r²SCAN+rVV10 predicts that the reaction [C2H5S]* + Hf(NMe2)4 → NMe2* + [C2H5S]Hf(NMe2)3 (Hf(NMe2)4 = tetrakis(dimethylamido)hafnium) at a full inhibitor layer of diethyl disulfide (bound by Et2S2 → 2 C2H5S*; 2.5 per nm²), less one molecule per cell, on clean Ru(0001) (lateral cell area: 1.57 nm²) (remark: an unconfirmed saddle) has a transition-state Hf–S distance (reacting atoms) of 2.63 Å, a transition-state Hf–N distance (reacting atoms) of 2.89 Å and a transition-state N–Ru distance (reacting atoms) of 2.17 Å.